Experiment gives Mo2N (phase not stated) a work function of 5.33 eV. We ran r2SCAN on the (010) surface of Mo2N in Pmmn (ending in Mo2N over Mo2N) and found that its work function is 3.75 eV.
When the (001) intermetallic Zr2Cr3Mn surface in C2/m (terminated by 3 Cr over Zr) is calculated with r2SCAN, the work function is 4.40 eV.
We ran r2SCAN on the (101) facet of yttrium nickel phosphide YNi2P2 in I4/mmm (terminated by P over Ni) and found that its work function is 4.92 eV.
We ran r2SCAN on the (110) surface of EuNbO3 in Imma (ending in O over EuO) and found that its work function is 2.49 eV.
When the (001) intermetallic Mg17GaAl11 surface in Cm (terminated by half a layer of Mg over 2 Al, Mg, 2 Mg, Mg and GaAl2) is calculated with r2SCAN, the work function is 3.81 eV.
We ran r2SCAN on the (110) intermetallic Ti2VAl3 surface in Cmmm (terminated by V over Al) and found that its work function is 3.73 eV.
When the (111) half-Heusler AuMgSn surface (terminated by Sn over Au) is calculated with r2SCAN, the work function is 4.39 eV.
We ran r2SCAN on the (100) facet of yttrium nickel germanide Y3Ni2Ge3 in Cmcm (terminated by Y3Ni2Ge3 over Y3Ni2Ge3) and found that its work function is 3.85 eV.